At the DFT-r2SCAN level, the (11-20) face of calcium cobalt iridium oxide (Ca3CoIrO6) (space group #167) (outermost layer 2 Ca, subsurface 2 O) shows an outward shift δz of outer Ca atoms with respect to mid-slab of -0.25 angstrom.

At the r2SCAN with HSE06 band edges level, lithium on the magnesium site in MgSiP2 (magnesium silicon phosphide) (space group #33) (in the growth that favours it most) (remark: further charges may be stable) shows a defect formation energy E^f for a mid-gap Fermi level of 0.41 eV.

According to r2SCAN+rVV10 with HSE06 band edges, tantalum on the germanium site in alpha-germanium monotelluride has a no. of unpaired electrons for defect charge +3 of 0.00, a no. of unpaired electrons for defect charge +2 of 1, a no. of unpaired electrons for defect charge +1 of 2, a no. of unpaired electrons for defect charge 0 of 3, a no. of unpaired electrons for defect charge -1 of 0.00 and a no. of unpaired electrons for defect charge -2 of 1.

According to DFT-r2SCAN, the (100) face of HfFeRhGa intermetallic (space group #216) (outermost layer HfGa, subsurface FeRh and, on the other side, outermost layer FeRh, subsurface HfGa) has an average surface energy of the two slab faces of 2.20 J/m^2 and an azimuthally averaged mean surface stress (tensile > 0) of 3.6 N/m.

According to DFT-HSE06, calcium on the gallium site complexed with calcium on the gallium site in GaN (gallium(III) nitride) (remark: the host may rearrange around Ca_Ga–Ca_Ga(+1); shallow levels aren't counted) has a highest stable charge state q_max of 1 e.

According to DFT-r2SCAN, sulfur on the oxygen site in α-quartz germania has a (+1/0) defect level above the top of the valence band of 0.80 eV.

At the DFT-HSE06 level, He migration by the interstitial mechanism in BAs (zinc-blende, charge 0) (remark: this method missed its lab check) shows a migration barrier in all three dimensions of 1.26 eV.

According to PBE0, F on O's site next to Mg on Zr's site in monoclinic ZrO2 (space group P21/c) (remark: the host may rearrange around F_O–Mg_Zr(+1)) has a (+1/−1) defect level above the top of the valence band of 1.52 eV.